amorphous HfO2 with 6.7 OH per nm², reaction O-H* + Hf(NMe2)4 → O-Hf(NMe2)3* + HNMe2 (Hf(NMe2)4 = tetrakis(dimethylamido)hafnium) at a full inhibitor layer of pinacolborane (bound by HBpin + H* → BC6H12O2* + H2; 3.3 per nm²), less one molecule per cell,, 1.19 nm² cell by HSE06-D3(BJ)//r2SCAN+rVV10 (remark: not checked against measurements; a surface atom is drawn up, over an unknown barrier; one patch of a glass that a learned potential made) → E(adsorbed products) − E(separated reactants) 1.45 eV
bare (0001) face of ruthenium, reaction [C2H3O2]* + Ru(PhEt)(Et-chd) → [C2H3O2]Ru(PhEt)* + Et-chd (Ru(PhEt)(Et-chd) = (1-ethyl-1,4-cyclohexadiene)(ethylbenzene)ruthenium) at a full inhibitor layer of acetic acid (bound by AcOH → C2H3O2* + ½ H2; 7.6 per nm²), less one molecule per cell,, supercell area 1.57 nm², p_gas = 10 Pa by transition-state theory on r2SCAN+rVV10 (remark: not checked against measurements; from a constrained structure, not a true saddle; with estimated vibrations) → log10 of net reaction events per site per second at 150 °C, disregarding competing reactions -20.7, log10 of net reaction events per site per second at 250 °C, disregarding competing reactions -16.8, log10 of net reaction events per site per second at 350 °C, disregarding competing reactions -14.1